Task: estimate the r2SCAN meta-GGA result for NiRu₄Ir (space group Amm2, no. 38).
Answer: bare Drude plasma energy 5.46 eV, smallest principal value of unscreened ħω_p 3.73 eV, lowest-energy plasmon 10.78 eV, −ε′/ε″ (633 nm) 0.15, solar absorptance at zero transmittance 26 % and T_vis of a 10 nm film 7 %

Task: estimate the r2SCAN+rVV10 result for CsNaTiS₃ (space group C2/c, no. 15).
Answer: energy separation between the two highest valence bands 0.00 eV

Task: estimate the r2SCAN+rVV10 result for HgCdTeSe (space group R3m, no. 160).
Answer: bulk modulus K 48 GPa

Task: estimate the r2SCAN meta-GGA result for SrZnF₄ (space group Cmc2₁, no. 36).
Answer: electron effective mass along [001] 0.54 mₑ, electron effective mass along the a axis 0.54 mₑ and electron effective mass along [010] 0.57 mₑ

Task: estimate the r2SCAN meta-GGA result for SrGa₃Al₄ (space group P4/mmm, no. 123).
Answer: interband contribution to ε_2 at 3 eV 22 and interband contribution to ε_2 at 5 eV 4.3

Q: What does r2SCAN meta-GGA give for Hf₄SiN₂ (space group Cmcm, no. 63)?
A: The interband contribution to ε_2 at 0.5 eV is 53, the interband contribution to ε_2 at 0.75 eV is 40, the interband contribution to ε_2 at 1 eV is 39, the interband contribution to ε_2 at 1.25 eV is 30, the interband contribution to ε_2 at 1.5 eV is 23 and the interband contribution to ε_2 at 2 eV is 19.

Task: estimate the r2SCAN meta-GGA result for Fe₃RhPd₂ (space group Cmmm, no. 65).
Answer: mean Fe Bader volume 10.8 Å³, mean Rh Bader volume 16.4 Å³ and mean Pd Bader volume 16.4 Å³

Task: estimate the r2SCAN meta-GGA result for Ca3AgGa (space group Cmcm).
Answer: bulk modulus K 32 GPa

Task: estimate the r2SCAN meta-GGA result for KNa₃Cu₂As₂ (space group Pm, no. 6).
Answer: energy separation between the two highest valence bands 0.01 eV

Task: estimate the r2SCAN+U+rVV10 result for KMn₂PdBr₈ (space group P1̄, no. 2).
Answer: effective hole mass 22° away from the [111] direction 7.5 mₑ, effective hole mass 15° away from the [111̄] direction 8.9 mₑ and effective hole mass 19° away from the [11̄1] direction 12 mₑ

Task: estimate the r2SCAN meta-GGA result for LaIrGeN (space group P4/nmm, no. 129).
Answer: T_vis of a 10 nm film 49 %, spectral width of the hyperbolic regime 0.00 eV and avg. Im ε_inter for λ from 800 to 2500 nm 1.3

Task: estimate the HSE06 hybrid DFT result for Tm₂YbS₄ (space group Pnma, no. 62) (remark: 4f levels left out).
Answer: calculated E_g (direct) 0.93 eV

Q: What does r2SCAN+rVV10 give for La₂PdTe (space group Cmcm, no. 63)?
A: The cell volume per atom is 29.7 Å3/atom.

Q: What does r2SCAN meta-GGA give for Li₄BiInO₆ (space group C2, no. 5)?
A: The mean Li Bader volume is 3.2 Å³, the mean Bi Bader volume is 12.1 Å³, the mean In Bader volume is 11.3 Å³ and the mean O Bader volume is 14.9 Å³.

Task: estimate the r2SCAN meta-GGA result for Sr2NiPdIn4 (space group Amm2).
Answer: stiffness coefficient c44 28.0 GPa, stiffness coefficient c55 25.5 GPa and stiffness coefficient c66 49.7 GPa

Task: estimate the r2SCAN meta-GGA result for SrCuF₄ (space group Cmc2₁, no. 36).
Answer: electron effective mass for density of states calculations 12 mₑ, effective conduction band density of states (300 K) 1e+21 cm^-3, gap to the next-higher conduction band in the same spin channel 0.00 eV, hole effective mass 20 mₑ, density of states effective mass of holes 16 mₑ and 300 K effective density of valence-band states N_V 1.6e+21 cm^-3

Task: estimate the r2SCAN+rVV10 result for NaAgC₅O₅·2H₂O (space group Pbcm, no. 57).
Answer: electron effective mass for density of states calculations 5.4 mₑ, effective conduction band density of states (300 K) 3.1e+20 cm^-3, E_CB2 − E_CB1 0.00 eV, hole effective mass 4.0 mₑ, density of states effective mass of holes 5.9 mₑ and 300 K effective density of valence-band states N_V 3.6e+20 cm^-3

Q: What does r2SCAN+U give for Li₃Ni₂PtO₆ (space group C2/m, no. 12)?
A: The local magnetic moment on Ni is 1.57 μB and the local magnetic moment on Pt is -0.18 μB.

Q: What does r2SCAN meta-GGA give for Na5GaSn2 (space group P21/m)?
A: The E_above_hull is 18 meV per atom, the cohesive energy per atom is 2.07 eV per atom, the crystallographic density D_x is 2.89 g/cc and the ΔE_f with SOC is -0.232 eV per atom.

Task: estimate the r2SCAN meta-GGA result for LiBi₂PaO₆ (space group P2₁/c, no. 14).
Answer: Pa 5f PDOS per atom integrated over occupied states 1.5, DOS-weighted average of E − E_VBM over occupied Pa 5f states -1.75 eV, O 2p PDOS per atom integrated over occupied states 4.8 and DOS-weighted average of E − E_VBM over occupied O 2p states -2.06 eV

Task: estimate the r2SCAN+U result for CoV₅O₁₂ (space group P1, no. 1).
Answer: stiffness coefficient c11 119 GPa, stiffness coefficient c12 48.1 GPa, stiffness coefficient c13 48.1 GPa, stiffness coefficient c22 121 GPa, stiffness coefficient c23 34.0 GPa and stiffness coefficient c33 124 GPa

Q: What does r2SCAN meta-GGA give for TaRh₂Zn (space group Fm3̄m, no. 225)?
A: The reflectivity at 450 nm is 50 %, the reflectivity at 550 nm is 39 %, the reflectivity at 633 nm is 45 % and the reflectivity at 650 nm is 45 %.

Task: estimate the r2SCAN meta-GGA result for NiPt₂Zn (space group P4/mmm, no. 123).
Answer: DOS at the Fermi level (SOC included) 0.54 per eV per atom and cohesion energy calculated with SO coupling 4.43 eV per atom

Task: estimate the r2SCAN meta-GGA result for Ca₆Ag₅Sb (space group Immm, no. 71).
Answer: shear modulus 21.8 GPa, E 55.7 GPa, ν 0.28, crystallographic density D_x 4.87 g/cc, bulk modulus of elasticity 41.4 GPa and universal anisotropy 0.06

Task: estimate the r2SCAN+U+rVV10 result for RbTl₂MnCl₅ (space group I4/mcm, no. 140).
Answer: m_e* 0.85 mₑ

Task: estimate the r2SCAN meta-GGA result for BaSc₂O(BO₃)₂ (space group R32, no. 155).
Answer: cell volume per atom 17.7 Å3/atom

Task: estimate the r2SCAN meta-GGA result for ScPd₅Zn₄ (space group P4/mmm, no. 123).
Answer: bulk modulus K 148 GPa

Task: estimate the r2SCAN meta-GGA result for MgCuAu₂ (space group P4/mmm, no. 123).
Answer: nearest-neighbour bond length d(Cu–Au) 2.77 angstrom and nearest-neighbour bond length d(Mg–Au) 2.77 angstrom

Q: What does r2SCAN meta-GGA give for Ni3Cu (space group R-3m)?
A: The E_form is 0.12 eV per atom.

Q: What does r2SCAN meta-GGA give for Ni₂RhPdSi₂ (space group P4mm, no. 99) (remark: metallic, and in good metals electrons carry most of the heat)?
A: The ratio of bulk to shear moduli (K/G) is 2.80, the longitudinal sound velocity is 6.15 km s⁻¹, the shear wave velocity is 3.03 km s⁻¹, the Debye velocity is 3.40 km s⁻¹, the Debye temperature (Θ_D) is 439 K and the minimum lattice thermal conductivity is 1.3 W m⁻¹ K⁻¹.

Q: What does r2SCAN+U give for PbFe₂PaO₈ (space group I4̄m2, no. 119)?
A: The Pa 6d PDOS per atom integrated over occupied states is 1.5, the normalized first moment of the occupied Pa 6d projected density of states about E_F is -3.51 eV, the Pa 5f PDOS per atom integrated over occupied states is 1.4, the normalized first moment of the occupied Pa 5f projected density of states about E_F is -2.25 eV, the O 2p PDOS per atom integrated over occupied states is 4.8 and the normalized first moment of the occupied O 2p projected density of states about E_F is -2.43 eV.

Task: estimate the r2SCAN meta-GGA result for UIr2Zn20 (space group Fd-3m).
Answer: total magnetic moment per atom 0.11 μB per atom